HSE06 on r2SCAN geometries run on amorphous In-Zn mixed oxide with a molar In-to-Zn ratio of 1:5, Zn atom (bonded to 4 O; 3.86 Å from the defect) at an O vacancy holding one H (charge -1; as H on metal; the missing O was bonded to 1 In and 3 Zn; nearest metals Zn at 1.8 Å, Zn at 2.2 Å, In at 2.3 Å, Zn at 2.5 Å and Zn at 3.1 Å) (remark: such values missed their lab check; a learned potential made the glass; it may ionize in a larger cell; metals trap two of the electrons, and in HSE06 such forms are almost never as stable as charge +1) finished: quadrupole coupling C_Q of ⁶⁷Zn = -23.1 MHz
DFT (r2SCAN) run on am-InGaZnO4, Zn atom (neighbours O at 1.92, 1.99, 2.25 and 2.37 Å; H at 1.72 Å; nearest metal Ga at 3.03 Å; 1.72 Å from the defect) at an O vacancy holding one H (charge +1; as H on metal; the missing O was bonded to 3 In and 1 Zn; nearest metals Zn at 2.1 Å, In at 2.1 Å, In at 2.6 Å, In at 2.8 Å and Ga at 3.0 Å) (remark: such values missed their lab check; a learned potential made the glass; the structure isn't a minimum in HSE06) finished: quadrupole coupling C_Q of ⁶⁷Zn = 24.1 MHz, field-gradient asymmetry η = 0.24